Computed values

Si(100)-(2×1):Br with one Br per dimer Si atom, one impact of a neutral 25 eV Br atom, θ = 0°, impact point 0.1 Å from the uppermost Si atom, impact parameter 0.77 Å to an Br at +2.1 Å and 0.10 Å to an Si at 0 Å relative to the top, Ts = 0 K, at the instant of maximum projectile force | r2SCAN+rVV10 on r2SCAN geometries (remark: not checked against measurements; one trajectory, not a mean) | potential energy (relative to the slab at rest and the projectile far away) 10.05 eV
rearranged form of bare monoclinic HfO2(001), one impact of a neutral 25 eV Ar atom, incident along the normal, on a line that passes 1.65 Å from O 0.1 Å below the top and 1.17 Å from O 1.7 Å below the top, slab at 0 K, at the moment of the greatest force on the projectile | DFT (r2SCAN) (remark: not checked against measurements; one trajectory, not a mean) | potential energy (relative to the slab at rest and the projectile far away) 7.72 eV